DFT results

| compound | system | theory | remark | distance between copper and the coordinating sulfur of the ligand [Å] | shortest Cu–OH2 bond length [Å] | d_max(Cu–OH2) [Å] |
|---|---|---|---|---|---|---|
| [Cu(CH4N2S)(H2O)5]2+ (solvent: water) | octahedral, doublet, ligand bound by 1 S; ligand, in any protonation state: thiourea | B3LYP-D4/C-PCM with no outer waters | a structure keeps a stray imaginary mode | 2.339 | 2.050 | 2.368 |